crystal	space group	functional	static k value
rhombohedral ordered Cd0.25Mg0.75S0.75Se0.25	R3m	DFT (PBEsol)	7.5